Calculations on CuTiP2 [P4/nmm] with MACE-MPA-0 (machine-learned potential) yield a lowest optical phonon at the zone centre (negative if imaginary) of 107.8 cm⁻¹.

With PET-OMAD-S (machine-learned potential), we obtain for ordered Hf0.75Zr0.25N [Pmm2] a lowest optical phonon at the zone centre (negative if imaginary) of 125.6 cm⁻¹.

With SevenNet-l3i5 (machine-learned potential), we obtain for Cu2MgSiO4 [C2/m] a lowest optical phonon at the zone centre (negative if imaginary) of 113.2 cm⁻¹.

Calculations on K2CdSiTe4 [I-42m] (+1.2% shear strain between [110] and [001]) with r2SCAN yield a lowest optical phonon at the zone centre (negative if imaginary) of 45.32 cm⁻¹, a mean electronic relative permittivity of 6.025 and a long-wavelength refractive index (mean over directions) of 2.455.

With r2SCAN, we obtain for Sr2AlO3H [I4mm] (+1.5% biaxial strain in the (110) plane) a lowest optical phonon at the zone centre (negative if imaginary) of 122.7 cm⁻¹, a mean electronic relative permittivity of 3.513 and a long-wavelength refractive index (mean over directions) of 1.874.

Calculations on Al6P5As [P3m1] with GFN1-xTB (tight binding) yield a lowest optical phonon at the zone centre (negative if imaginary) of 47.29 cm⁻¹.

Calculations on wurtzite cadmium telluride [P6_3mc] (+3% biaxial strain in the (11-20) plane) with Stillinger-Weber (force field) yield a lowest optical phonon at the zone centre (negative if imaginary) of 46.49 cm⁻¹.

With SevenNet-l3i5 (machine-learned potential), we obtain for zincblende beryllium selenide [F-43m] (-2.4% biaxial strain in the (111) plane) a lowest optical phonon at the zone centre (negative if imaginary) of 486.7 cm⁻¹.

With r2SCAN, we obtain for NiCuPb2 [P-3m1] a lowest optical phonon at the zone centre (negative if imaginary) of 86.80 cm⁻¹.

Calculations on Mo2Si3C5 [R3m] (-1% uniaxial strain along [0001]) with SevenNet-l3i5 (machine-learned potential) yield a lowest optical phonon at the zone centre (negative if imaginary) of 59.84 cm⁻¹.

With PBEsol, we obtain for GaAl3N3P [Cm] (-3% biaxial strain in the (010) plane) a lowest optical phonon at the zone centre (negative if imaginary) of 132.8 cm⁻¹.

With r2SCAN, we obtain for Ba2YAlO5 [Imma] (on the lattice of Ba2InAlO5) a lowest optical phonon at the zone centre (negative if imaginary) of -65.18 cm⁻¹.

With PBEsol, we obtain for Ca2FeCo3Si2P2 [C2] (+2.4% biaxial strain in the (001) plane, other dimensions held) a lowest optical phonon at the zone centre (negative if imaginary) of 160.6 cm⁻¹.

Calculations on ordered MoS0.5Se1.5 [P-1] with rVV10 yield a lowest optical phonon at the zone centre (negative if imaginary) of 108.2 cm⁻¹.

With r2SCAN+D3(BJ), we obtain for Cu2MoBr6 [R-3] (+2.4% biaxial strain in the (0001) plane, other dimensions held) a lowest optical phonon at the zone centre (negative if imaginary) of 42.43 cm⁻¹.

Calculations on ordered Ba0.5Sr0.25Ca0.25S [P2/m] (+2.25% uniaxial strain along [100]) with PBEsol yield a lowest optical phonon at the zone centre (negative if imaginary) of 67.83 cm⁻¹.

With PBEsol, we obtain for Sr2CuO4 [I4/mmm] (at 16 GPa) a lowest optical phonon at the zone centre (negative if imaginary) of 143.6 cm⁻¹.

Calculations on ordered Ge0.1Sn0.9 [R3m] (+3% biaxial strain in the (0001) plane, other dimensions held) with PBEsol yield a lowest optical phonon at the zone centre (negative if imaginary) of 25.56 cm⁻¹.

Calculations on CuTlTe2 [I-42d] (-1.5% biaxial strain in the (001) plane) with r2SCAN yield a lowest optical phonon at the zone centre (negative if imaginary) of 37.19 cm⁻¹.

Calculations on Zr2TiZn [P4/mmm] with HSE06 yield a lowest optical phonon at the zone centre (negative if imaginary) of 118.3 cm⁻¹.

With HSE06, we obtain for Zn4Al [Cmmm] a lowest optical phonon at the zone centre (negative if imaginary) of -57.23 cm⁻¹.

With SevenNet-0 (machine-learned potential), we obtain for CdPtNiPb [F-43m] a lowest optical phonon at the zone centre (negative if imaginary) of 34.53 cm⁻¹.

With MACE-MPA-0 (machine-learned potential), we obtain for copper(I) tetracyanoborate [P-43m] (-4.5% uniaxial strain along [001]) a lowest optical phonon at the zone centre (negative if imaginary) of 98.44 cm⁻¹.

With PET-OMat-S+D3(BJ) (machine-learned potential), we obtain for ordered Cd0.8Zn0.2Se [I-4m2] a lowest optical phonon at the zone centre (negative if imaginary) of 33.04 cm⁻¹.